Task: estimate the MACE-MPA-0 (machine-learned potential) result for TiAlN2 in P3m1.
Answer: lowest optical phonon at the zone centre (negative if imaginary) 88.87 cm⁻¹

Q: What does PET-OMat-S (machine-learned potential) give for Ni2Cu2In3Sn in Pmm2?
A: The lowest optical phonon at the zone centre (negative if imaginary) is 44.17 cm⁻¹.

Q: What does PET-OMAD-S+D3(BJ) (machine-learned potential) give for CuInW2O8 in P2?
A: The lowest optical phonon at the zone centre (negative if imaginary) is 85.94 cm⁻¹.

Q: What does GGA-PBE give for KAlHf2O6 in Fm-3m?
A: The lowest optical phonon at the zone centre (negative if imaginary) is -312.7 cm⁻¹.

Q: What does MACE-MPA-0+D3(BJ) (machine-learned potential) give for ordered Hg0.5Zn0.5Se in P3m1?
A: The lowest optical phonon at the zone centre (negative if imaginary) is 11.06 cm⁻¹.

Q: What does Stillinger-Weber (force field) give for Zn3SSeTe in Imm2?
A: The lowest optical phonon at the zone centre (negative if imaginary) is 88.57 cm⁻¹.

Q: What does SevenNet-0 (machine-learned potential) give for Au3Bi3In2Sn in P3m1?
A: The lowest optical phonon at the zone centre (negative if imaginary) is 20.27 cm⁻¹.

Q: What does PET-OMat-S (machine-learned potential) give for Al2PAs in Pmn21?
A: The lowest optical phonon at the zone centre (negative if imaginary) is 77.26 cm⁻¹.